Calculated properties

- dehydrated a-SiO₂ (strained, exposed Si sites, 1.4 free OH nm⁻²), O atom (bonded to C and Hf; one of 2 alike) of intact adsorbed Hf(OMe)4, θ = 0.69 nm⁻²: r2SCAN+rVV10 (remark: one small patch, and a learned potential made the glass; the surface is metastable, as it has a lower form; at best metastable, as a reacted form is lower) d_O-C 1.41 Å, d_O-Hf 1.91 Å, perpendicular height above the outermost heavy atom of the adsorbate-free substrate 2.2 Å